1. ZnInGaO4 in No. 160, point defect Mn_{Zn}: r²SCAN with HSE06 band edges (remark: less sure for a partly filled d or f shell; the host's gap may be too narrow; this method missed its lab check) (+2/+1) double donor level above the valence band 1.23 eV, (+2/+1) double donor level below the conduction band 1.80 eV, (+1/0) donor level above the valence band 2.53 eV, (+1/0) donor level below the conduction band 0.50 eV
2. gas-phase reaction SnMe3(NHiPr) → SnMe3 + NHiPr: a collision-limit estimate on CCSD(T)//PBE0-D3(BJ) (remark: not checked against measurements) upper limit of log10 k∞ (k∞ in s⁻¹) at 200 °C -13.9, upper limit of log10 k∞ (k∞ in s⁻¹) at 300 °C -8.0, upper limit of log10 k∞ (k∞ in s⁻¹) at 400 °C -3.8
3. WOCl4 adsorbed on single-layer MoS2 without a substrate, adsorbed as the whole molecule, 0.72 per square nanometre: r²SCAN+rVV10 (remark: not checked against measurements) E_ads (negative for stable adsorption) -0.53 eV
4. Sc(Me-amd)3/Al(C2H5)3 thermal ALD process for Al3Sc on Al/Sc-terminated Al3Sc(111), doses: 10 Pa for 2 s then 100 Pa for 10 s, with 5 s purges, Me-amd: N,N'-dimethylacetamidinate: a mean-field microkinetic model on optB88-vdW//rev-vdW-DF2 (worse than guessing on published processes) (remark: this model missed its lab check; the precursor already loosens a ligand as it lands; the model has no sink for the precursor's carbon, so any that stays limits growth; no growth of Al3Sc, with solid C favoured; that may be false, as this functional puts deposition too far uphill; not yet steady) net areal density of Al atoms added per cycle at 300 °C 0.060 atoms/nm², net areal density of Sc atoms added per cycle at 300 °C 0.00 atoms/nm²
5. reaction NH3* + Cl* → NH2* + HCl* on Ni/Si-terminated NiSi(010) (axes b < a < c): harmonic transition-state theory on r²SCAN+rVV10//rev-vdW-DF2 (remark: the same calculation in rev-vdW-DF2 missed its lab check on barriers; a lower minimum lies just before the saddle) log10 k_fwd (s⁻¹ per site, unit coverages) at 200 °C -0.4, log10 k_fwd (s⁻¹ per site, unit coverages) at 300 °C 2.2, log10 k_fwd (s⁻¹ per site, unit coverages) at 400 °C 4.1
6. methyl-terminated amorphous SiO2 (model SiOCH, 2.8 Si-CH3 nm⁻² and 1.4 OH nm⁻²) with MoOCl4 chemisorbed via O-H* + MoOCl4 → O-MoOCl3* + HCl, reaction MoOCl3* + H2 → MoHCl3(OH)*, simulation cell cross-section 1.45 nm²: HSE06-D3(BJ)//r²SCAN+rVV10 (remark: not checked against measurements; one patch of a glass that a learned potential made; the reference surface relaxed to a lower form; the slab may have a lower form) activation energy Ea referenced to the adsorbed state 2.14 eV, transition-state energy relative to the separated reactants 2.05 eV, annealed-surface reaction energy, separated reactants to adsorbed products 0.50 eV
7. interstitial O in amorphous Ga-Zn-O with an Ga/Zn atomic ratio of 2/1, at a site where it rests at charge 0 as a peroxide ion, with O bonded to Ga at 1.86 Å, Ga at 1.92 Å, and O bonded to Ga at 2.04 Å, Zn at 2.11 Å, Fermi level at the conduction band minimum, against ½O2: HSE06 (relaxed in HSE06) (remark: a learned potential made the glass; not checked against measurements, and a related check on crystals missed; one site in one model) defect formation energy, q = 0 1.16 eV, defect formation energy, q = -2 -2.46 eV
8. Si2N2O in No. 36, point defect Cu_{Si}, charge 0, spin 3/2, about C1 symmetry, nucleus: N with 2 Si at 1.75 to 1.77 Å and 1 Cu at 1.89 Å, 1.89 Å from the atom with the most spin: HSE06 ¹⁴N isotropic hyperfine coupling constant 22.5 MHz, axial part b of the ¹⁴N hyperfine interaction (A∥ = a_iso + 2b) 10.3 MHz, ¹⁴N nuclear quadrupole coupling constant 3.63 MHz, quadrupole asymmetry parameter 0.06, Voronoi atomic spin population ρ 0.883 electrons, local s-channel spin population (PAW-sphere projection) 0.033 electrons
9. a-In–Ga–Zn–O with cation ratio In:Ga:Zn = 5:1:3, O atom (neighbours Zn at 2.11 Å (which has 4 O), In at 2.12 Å (5 O), Zn at 2.20 Å (5 O), In at 2.32 Å (5 O); 2.54 Å from the defect) at an O vacancy (charge +2; the missing O was bonded to 3 In; nearest metals In at 2.3 Å, In at 2.6 Å, In at 2.6 Å, Zn at 2.9 Å and In at 2.9 Å): r2SCAN (remark: such values missed their lab check; a learned potential made the glass) ¹⁷O quadrupolar coupling constant C_Q -1.75 MHz, η (EFG) 0.15
10. atomic F adsorbed on hydroxylated monoclinic HfO2(-111), with 2.3 terminal OH, 2.3 bridging OH and 2.3 H2O per nm², coverage 0.76 per nm²: HSE06-D3//r²SCAN+rVV10 (remark: not checked against measurements) E_ads (negative for stable adsorption) -2.36 eV, adsorption energy E_ads, with ½ E(F2) as the adsorbate reference -1.58 eV
11. the gas-phase reaction BMe2(nBu) → BMe2 + nBu: ωB97M(2)//PBE0-D3(BJ) (remark: not checked against measurements) DH_298 (bond dissociation enthalpy) 425.6 kJ/mol
12. Lu5Ir2 in No. 15, crystal structure from r²SCAN, cell edges b, c, a in order of increasing length: r²SCAN + Boltzmann transport with a constant relaxation time (remark: this method missed its lab check on Hall coefficients for a constant mean free path) 295 K ordinary Hall coeff. (low field, avg. over directions, − for electrons, + for holes) -6.02 ×10⁻¹⁰ m³/C